Computed values

## CsRb3Sb2F10 (space group Amm2, No. 38)
r2SCAN+SOC results
remark: doubtful: it includes the strain energy of another functional's geometry
formation energy: -2.82 eV per atom

## Pt2RhCu5 (space group I4/mmm, No. 139)
PBEsol results
formation energy: -0.05 eV per atom